Ag on Ba's site in rhombohedral BaTiO3 (R3m) (with the pure elements as reservoirs) was studied in rev-vdW-DF2 with HSE06 band edges (remark: not checked against measurements), where its formation energy (EF = Eg/2) equals 6.96 eV and its q minimizing the formation energy E_f(q) at EF = Eg/2 above the VBM equals -1 e.
Within BEEF-vdW on rev-vdW-DF2 geometries, an ordered monolayer of the carboxylic acid C12H22O2 (R-COOH → RCOO* + H*, R = undec-10-enyl, H* on a surface anion) on clean monoclinic HfO₂(001) (packing density 2.53 molecules/nm², 2 per supercell) (remark: not checked against measurements; the surface may rebuild to a lower form; includes a rearrangement of the surface) is found to have an average reaction energy per adsorbate (uncoated surface and gas as reference, negative = favourable) of -2.64 eV.
Within r2SCAN+rVV10, the reaction Si-H* + SiH2(NHtBu)2 → Si-SiH2(NHtBu)* + tBuNH2 (ligand exchange on a hydrogen-ended surface) on Si(100)-2×1 fully terminated by H–Si–Si–H dimers (simulation cell of area 1.18 nm²) (remark: its k-points omit Γ, so the gap may be too wide) is found to have a vacuum-aligned highest occupied eigenvalue of the initial slab of -5.26 eV, a slab ε_LUMO referenced to the vacuum level (before reaction) of -3.56 eV, a highest occupied orbital energy E_HOMO of the reacted slab (vacuum level at zero, any gaseous product desorbed) of -4.87 eV and a vacuum-aligned lowest empty level of the slab after reaction and purge of any gaseous product of -3.17 eV.
The recoil ejection of Cu from the surface of H-modified Cu(111) (27.3 H nm⁻² added to the bare surface) (surface-normal outward recoil, Cu with 9 Cu-Cu / 4 Cu-H bonds to the surface, 0.98 Å below the topmost atom, lateral cell 0.66 nm², 0 K) was studied in RPBE on r2SCAN geometries (remark: the same calculation in r2SCAN missed its lab check on differences between elements' cohesive energies), where its frozen-geometry removal energy E_rem of neutral Cu equals 3.60 eV.